Cd₂SrBaF₈ (Cm)
functional: r2SCAN
volume: 16.5 Å³ per atom